DFT results

1. In5GaAs3Sb3 (P3m1), neutral In self-interstitial, vs. pure elements, 36 atoms/cell: PBEsol formation enthalpy 1.59 eV
2. In3PAs2 (Pm), S on the P site (site 1 of 2), 1-in-4 replacement: PBEsol (remark: doubtful) ΔE_sub -0.18 eV
3. LaAl3Ge2 (P63/mmc): HSE06 (remark: doubtful) density of states within about 0.4 eV of the Fermi energy 0.372 states/eV per atom
4. Pb2TiNbO6 (P4/mmm), Hf on the Ti site, 1-in-4 replacement: r2SCAN cell length a 4.026 Å, lattice parameter c 8.045 Å, doped-site bond distance d_avg, averaged over the 6 nearest neighbours 2.062 Å, change in average atomic volume 1.810 %
5. Ta2Nb2Ru (I4/mmm): OFR2 density of states within about 0.4 eV of the Fermi energy 0.651 states/eV per atom
6. SiO2 (C2/c), V substituting for Si (site 2 of 2), 1 in 18: HSE06 calculated largest Eg near the Fermi energy 2.994 eV, calculated highest occupied to lowest unoccupied eigenvalue gap 2.994 eV, M_tot per cell 1 μ_B, highest spin magnetic moment among all atomic sites 0.786 μ_B; vs lab value: undoped SiO2 (amorphous, fused silica): band gap 9.0 eV (298 K)
7. Ti2V2AlN3 (P6_3/mmc): PBEsol density of states within about 0.4 eV of the Fermi energy 0.525 states/eV per atom
8. In2Al5P4As3 (R3m), neutral In vacancy defect (site 2 of 2), 42 atoms per supercell: MS1 (remark: doubtful) calculated largest Eg near the Fermi energy 0.313 eV
9. MgPb2SnSe4 (C2/m), (010) surface, t_film = 4.2 Å: r2SCAN mean distance to the closest neighbouring atom 2.696 Å, geometric slab thickness excluding atomic radii 2.626 Å, min. internuclear distance 2.611 Å
10. Mg6Bi2N (Fm-3m), (111) surface, t_film = 20.8 Å: mTASK density of states within about 0.2 eV of the Fermi energy 0.151 states/eV per atom
11. Hf3TiO8 (P-43m), P on the O site (3-fold site), 1-in-16 replacement: PBEsol M_tot per cell 1 μ_B, highest spin magnetic moment among all atomic sites 0.328 μ_B
12. Ca6SeTe5 (C2/m), Bi on the Te site (site 1 of 3), 1-in-20 replacement: PET-OMat-S (machine-learned potential) ΔE_sub 2.40 eV
13. Al5As4Bi (I-4): MGGAC directional harmonic mean hole mass ⟨1/mh*⟩⁻¹ 0.343 m_0
14. MgV2O4 (I4_1/amd), Mn on the Mg site, 1-in-4 replacement: PBEsol (remark: not the ground state) density of states within about 0.4 eV of the Fermi energy 0.673 states/eV per atom, spin polarization around the Fermi energy 70.55 %, M_tot per cell 19.77 μ_B, highest spin magnetic moment among all atomic sites 3.938 μ_B
15. hexagonal Gd2O2S (P-3m1), (10-11) surface, 8.9 Å film: HISS VBM depth below vacuum 2.51 eV
16. NiF3, slab cut parallel to the (11-20) plane, ~10 Å thick, outermost F replaced by H: HSE06 net spin moment 0.25 μB per atom